Computed values

r²SCAN+U gives CaFeGaO4 (Cmcm, no. 63) (T = 600 K) a κ_ph ∥ a of 6.5 W/mK, a lattice thermal conductivity along the b axis of 4.9 W/mK and a c-axis lattice thermal conductivity of 13 W/mK.
r²SCAN+U + spin-orbit coupling gives Ni3O8Zn2 (C2/m, no. 12) (remark: The undoped crystal's own electrons and holes change the coefficient by 10 μV/K or more up to 10¹⁹ per cm³ at 900 K, and the second set's often at heavier doping and lower temperature too. Those values hang on the gap, and on giving electrons and holes the same relaxation time. HSE06 gives these bands a gap of 2.32 eV) an electrical conductivity per relaxation time σ/τ of the undoped material in its most conductive direction at 600 K of 0.00071 ×10¹⁸ per Ω m s, an electrical conductivity per relaxation time σ/τ of the undoped material in its most conductive direction at 900 K of 0.035 ×10¹⁸ per Ω m s, an undoped conductivity-to-relaxation-time ratio in the second most conductive principal direction at 600 K of 0.00058 ×10¹⁸ per Ω m s, an undoped conductivity-to-relaxation-time ratio in the second most conductive principal direction at 900 K of 0.029 ×10¹⁸ per Ω m s, an undoped electrical conductivity over relaxation time along the third principal axis at 600 K of 0.00033 ×10¹⁸ per Ω m s and an undoped electrical conductivity over relaxation time along the third principal axis at 900 K of 0.016 ×10¹⁸ per Ω m s.